DFT results

formula & space group & case & method & result \\
\hline
AuBZn3 & #191 & at p = 6 GPa & GGA-PBE & volume 13 Å³/atom \\
BiGdPt & #131 & - & SevenNet-0 (machine-learned potential) & lowest optical phonon at the zone centre (negative if imaginary) 49.88 cm⁻¹ \\